DFT results

At the r2SCAN level, Heusler LuCu2In (Fm-3m) shows a cell parameter a of 6.4931 Å. When it is measured, a = 6.509 Å (MnCu2Al type).